{"compound": "gaseous SnH3(SiH3)", "system": "name: trihydrido(silyl)tin", "method": "CCSD(T)//ωB97X-D3(BJ)", "remark": "not checked against measurements; the ion is at best metastable", "adiabatic electron affinity [eV]": -0.07, "vertical detachment energy of the anion [eV]": 1.14}